Simulation summary

Calculations on HfZnN2 in I-42d, no. 122 with PBEsol yield a calculated band gap of 2.10 eV.

Calculations on InTl4Br3I2 in C2/m, no. 12 with DD-RSH-CAM+SOC yield a calculated band gap of 2.64 eV.

With HSE06, we obtain for ReTiSeTe3 in P3m1, no. 156 (on the lattice of TiZrSeTe3) a calculated band gap of 0.00 eV.

With HSE06, we obtain for YZrF6 in Fm-3m a calculated band gap of 0.00 eV.

With r2SCAN0, we obtain for GdTaO4 in P2/c (-1% biaxial strain in the (001) plane) a calculated band gap of 6.85 eV.

With PBEsol, we obtain for Mo7Ta in I4/mmm, no. 139 a calculated band gap of 0.00 eV.

With HSE06, we obtain for Rb2MoCl4Br2 in I4/mmm a calculated band gap of 1.38 eV.

Calculations on L21 AlFeCo2 (-1% biaxial strain in the (001) plane) with r2SCAN+rVV10 yield a calculated band gap of 0.00 eV.

With HSE06, we obtain for InAlPAs in Pmm2 (+1.5% uniaxial strain along [001]) a calculated band gap of 1.59 eV.

With HISS, we obtain for WTiSi3C5 in P3m1 a calculated band gap of 0.00 eV.

With HSE06+D3(BJ), we obtain for PdPtTe3Se in Cm, no. 8 a calculated band gap of 0.00 eV.

Calculations on Cu2AgFrSe2 in C2/m, no. 12 (+1% biaxial strain in the (010) plane) with DD-PBE0 yield a calculated band gap of 3.07 eV.